Simulation summary

formula; symmetry; system; functional; median free path of the heat carriers [nm]; median v_g (heat carriers) [km s⁻¹]; thermal-conductivity-weighted median phonon lifetime [ps]
Li2WO6Te; P2_1/c; at 300 kelvin; r2SCAN; 22; 2.3; 9.2
copper cobalt vanadium oxide CuCoV4O12; P1; at 300 kelvin; r²SCAN+U; 6.4; 2.6; 2.5
Sr3InB3O9; R-3; at 600 kelvin; r2SCAN; 7.2; 2.9; 2.1
hafnium aluminum carbide HfAl4C4; P-3m1; at 300 kelvin; r2SCAN; 30; 3.4; 11
SrGa2P4O14; P-1; at 600 kelvin; r2SCAN; 3.2; 2.7; 1.3
strontium yttrium iron oxide Sr2YFeO5; Cmc2_1; at 600 kelvin; r²SCAN+U; 7.8; 2.6; 2.8
strontium molybdenum nitride Sr3Mo2N6; Imm2; at 300 kelvin; r2SCAN; 33; 3.3; 9.1
CoSrOSe; P6_3mc; at 300 kelvin; r2SCAN; 27; 2.1; 12
titanium vanadium nitride Ti3VN4; Pm-3m; at 300 kelvin; r2SCAN; 290; 5.1; 51
Al2CO; Pna21; at 600 K; r2SCAN; 16; 4.8; 3.1
indium gallium oxide In2Ga4O9; P-3c1; at 300 kelvin; r2SCAN; 43; 3.3; 11
huntite-type TbAl3B4O12; -; at 600 kelvin; r2SCAN; 8.3; 3.2; 2.3